Calculated properties

monoclinic Fr$_2$LiCoF$_6$ [C2/m] was studied in r2SCAN+U, where its mean Bader charge (Fr) equals 0.94 e, its mean Bader charge (Li) equals 0.92 e, its mean Bader charge (Co) equals 1.97 e and its mean Bader charge (F) equals -0.80 e.
orthorhombic RbAgUTe$_3$ [Cmcm] was studied in r2SCAN+rVV10, where its band centre from the valence band top (filled shells, U 5f) equals -0.51 eV, its electrons per atom (filled shells, Te 5s) equals 1.7, its band centre from the valence band top (filled shells, Te 5s) equals -10.47 eV, its electrons per atom (filled shells, Te 5p) equals 4.6 and its band centre from the valence band top (filled shells, Te 5p) equals -1.93 eV.